Computed values

crystal, symmetry, functional, bulk modulus [GPa]
TaW2Mo8, C2/m, EAM (force field), 280
MnFe3Ni, R3m, PET-OMat-S (machine-learned potential), 110
Ca3Mg2In2, Immm, SevenNet-0 (machine-learned potential), 32
La4Ir4ZnPd3, P2/m, PET-OMAD-S (machine-learned potential), 136